Simulation summary

When the reaction Mo(PhEt)2(g) → Mo(s) + 2 cyclo[C(CHCH2)CHCHCHCHCH](g) + 2 H2(g) (PhEt: ethylbenzene) is calculated with RPBE//rev-vdW-DF2 (remark: this method missed its lab check, putting depositions too far uphill), the electronic reaction energy is 0.83 eV, the reaction free energy with each gas at 1 bar (200 °C) is -1.88 eV, the reaction free energy with each gas at 1 bar (300 °C) is -2.35 eV and the reaction free energy with each gas at 1 bar (400 °C) is -2.82 eV.

When the reaction Ir(MeCp)(chd)(g) + 9/2 CH3CH(CH3)OH(g) → Ir(s) + 9/2 CH3C(CH3)O(g) + 6 C2H4(g) (chd: 1,3-cyclohexadiene) is calculated with RPBE//rev-vdW-DF2 (remark: this method missed its lab check, putting depositions too far uphill), the electronic reaction energy is 2.18 eV, the reaction free energy with each gas at 1 bar (200 °C) is -2.91 eV, the reaction free energy with each gas at 1 bar (300 °C) is -3.84 eV and the reaction free energy with each gas at 1 bar (400 °C) is -4.76 eV.

When the reaction Ru(cymene)(tmm)(g) + 28 H2O(g) → Ru(s) + 14 CO2(g) + 38 H2(g) (cymene: p-cymene, tmm: trimethylenemethane) is calculated with optB88-vdW//rev-vdW-DF2 (remark: this method missed its lab check, putting depositions too far uphill), the electronic reaction energy is 11.89 eV, the reaction free energy with each gas at 1 bar (200 °C) is -6.62 eV, the reaction free energy with each gas at 1 bar (300 °C) is -9.07 eV and the reaction free energy with each gas at 1 bar (400 °C) is -11.63 eV.

When Ni(CO)4(g) + 2/3 Si3H8(g) → NiSi2(s) + 4 CO(g) + 8/3 H2(g) is calculated with r2SCAN+rVV10//rev-vdW-DF2 (remark: this method missed its lab check, putting depositions too far uphill), the electronic reaction energy is 1.41 eV, the reaction free energy with each gas at 1 bar (200 °C) is -1.72 eV, the reaction free energy with each gas at 1 bar (300 °C) is -2.30 eV and the reaction free energy with each gas at 1 bar (400 °C) is -2.89 eV.

We ran rev-vdW-DF2 on the reaction Rh(acac)(cod)(g) + 24 H2O(g) → Rh(s) + 13 CO2(g) + 67/2 H2(g) (acac: acetylacetonate, cod: 1,5-cyclooctadiene) (remark: this method missed its lab check, putting depositions too far uphill) and found that its electronic reaction energy is 12.24 eV, its reaction free energy with each gas at 1 bar (200 °C) is -5.20 eV, its reaction free energy with each gas at 1 bar (300 °C) is -7.57 eV and its reaction free energy with each gas at 1 bar (400 °C) is -10.04 eV.